DFT results

## AgBi3 (space group No. 44)
r2SCAN+rVV10 results
formation energy: 0.16 eV per atom

## Mn2CrO6 (space group No. 162)
r²SCAN results
bulk modulus: 239 GPa

## Fe5Pt3 (space group No. 65)
r2SCAN+DMFT at 600 K with a fixed double counting, paramagnetic, with an assumed rate for phonons results
resistivity at 600 K by DMFT: 83 μΩ cm
Seebeck coefficient at 600 K by DMFT: -7.4 μV/K

## ordered Mg0.25Hg0.75Se (space group No. 215)
G₀W₀@r2SCAN (with r2SCAN's spin-orbit coupling added) results
calculated least direct gap by G0W0 with spin-orbit coupling: 0.59 eV
calculated excess of the least direct gap over the band gap by G0W0 with spin-orbit coupling: 0.00 eV

## O'3-sodium nickel dioxide (space group No. 12), temperature: 300, grain: 20
Boltzmann equation in r2SCAN+U results
mean width of the phonons, as a share of their frequency, at 300 K by the Boltzmann equation in r2SCAN+U: 1.64 %
share of the lattice thermal conductivity that is tunnelling between modes at 300 K by the Boltzmann equation in r2SCAN+U: 1.25 %

## Gd3AlO (space group No. 221), (110) face
r²SCAN results
surface energy: 1.19 J/m²

## dihafnium nitride (space group No. 136), (101) face
r²SCAN results
work function: 3.29 eV

## double perovskite Cs2NaHoCl6
HSE06 results
remark: 4f levels left out
calculated least direct gap: 6.65 eV

## DyCo4B (space group P6/mmm)
r2SCAN+DMFT at 600 K with a fixed double counting results
resistivity's change with a tenth of the assumed scattering rate: 38 %
paramagnet's electronic thermal conductivity at 600 K by DMFT: 17.8 W/(m K)

## Ta8Ru (space group No. 139)
Eliashberg theory (on r2SCAN's linear response, with PBEsol's spin-orbit correction) results
Sommerfeld coefficient γ in r2SCAN, with any correction for spin-orbit coupling: 34.31 mJ/(mol K²)
superconducting temperature by anisotropic Eliashberg theory in r2SCAN, with any correction for spin-orbit coupling: 3.7 K
electron-phonon coupling λ: 0.68
superconducting temperature by isotropic Eliashberg theory: 3.4 K
spread of the superconducting gap over the Fermi surface in r2SCAN, with any correction for spin-orbit coupling: 39 %
London penetration depth without defects in r2SCAN, with any correction for spin-orbit coupling: 47 nm

## HfTi2Sb (space group Cmcm)
r²SCAN results
formation energy: -0.47 eV per atom

## strontium bismuth tantalum oxide (space group No. 139)
the Bethe-Salpeter equation for an X-ray absorption spectrum (on r2SCAN's bands) results
remark: at one of O's 4 sites
cross-section at the first peak of the O K edge by the Bethe-Salpeter equation: 1.73 Mb

## SnIrSe (space group P21/c)
DD-r2SCANH with spin-orbit coupling results
excess of the least direct gap over the band gap by DD-r2SCANH: 0.25 eV

## α-bismuth tetratitanate
r²SCAN results
formation energy: -2.75 eV per atom

## Ca2Cu3O5 (space group Cmmm)
r2SCAN+U results
largest atomic moment: 0.59 μB
magnetisation: 0.00 T

## LaPd2O4 (space group No. 88)
r²SCAN results
density: 7.61 g/cm³
energy above competing phases: -33 meV/atom
cohesive energy: 5.11 eV/atom
states at Fermi level: 0.54 per eV per atom

## Ruddlesden-Popper K3Mn2F7
r2SCAN+U results
bulk modulus: 55 GPa

## InSn2S4 (space group No. 166)
r²SCAN results
shear modulus: 15 GPa
Young's modulus: 39 GPa

## BaBiZnF7 (space group No. 14)
DD-RSH-CAM with spin-orbit coupling results
calculated band gap: 8.23 eV

## bismuth antimonide (space group No. 160)
HSE06 results
remark: without spin-orbit coupling
calculated band gap: 0.05 eV

## Zr3Zn3N (space group No. 227)
r2SCAN, for the best-conducting or the mean polarisation results
remark: above a zero of ε1 at 0.20 eV that is too damped to count
energy of the lowest plasmon for the best-conducting or the mean polarisation: 15.23 eV

## BiPt2Te3 (space group P3m1)
r2SCAN+rVV10 results
density: 10.76 g/cm³
energy above competing phases: 0 meV/atom
cohesive energy: 4.11 eV/atom
states at Fermi level: 0.268 per eV per atom

## BaMg2Cu (space group No. 63)
r²SCAN results
formation energy: -0.07 eV per atom

## LiLa3Ti2O9 (space group No. 14)
r2SCANh results
electronic permittivity: 4.79
lowest optical vibration at Γ: 56 cm⁻¹
highest vibration at Γ, with the longitudinal shift: 747 cm⁻¹

## BaLaMgRuO6 (space group Cm), (11-2) surface
r²SCAN results
surface energy: 1.30 J/m²

## zinc-blende cadmium monosulfide (space group No. 216), temperature: 900, bands: hse06, carriers: holes, doping: 19
AMSET without the carriers' screening of phonons (r2SCAN's bands fitted to HSE06's, with spin-orbit coupling) results
mobility of holes at 900 K by AMSET: 5 cm²/(V s)
mobility of holes at 900 K by AMSET along the second-best axis: 5 cm²/(V s)
share of polar phonons in the pure crystal's scattering of holes at 900 K: 92 %
rate at which polar phonons scatter holes in the pure crystal at 900 K: 345.5 per ps
mobility with 10¹⁹ holes per cm³ at 900 K by AMSET: 5 cm²/(V s)
conductivity with 10¹⁹ holes per cm³ at 900 K by AMSET: 8 S/cm

## bcc elemental iron (space group No. 229), (110) face
r²SCAN results
surface energy: 2.52 J/m²
experiment: Fe (Im-3m): mean surface energy 2.17 J/m²

## PbB4O7 (space group Pmn21)
HSE06 results
calculated band gap: 5.62 eV

## Na4PbSi2Se6 (space group No. 5)
r²SCAN results
electronic permittivity by r2SCAN: 5.54

## YAlCO (space group No. 166)
HSE06 results
net magnetic moment: 0.00 μB per atom

## Y2ScS3 (space group No. 164), (10-12) face
r2SCAN+rVV10 results
surface energy: 0.79 J/m²

## PrPdSb (space group P63/mmc), (0001) surface
r²SCAN results
surface energy: 1.19 J/m²